[DFT-r2SCAN] Ag impurity at the bcc Mo Σ7 (321)[-111] symmetric tilt GB, site of lowest segregation energy, one solute atom per 0.93 nm²: distance from the Ag solute to the nearest Mo atom = 2.77 Å, q_Bader of the Ag solute = -0.48 e, Ag solute Voronoi volume = 19.2 Å³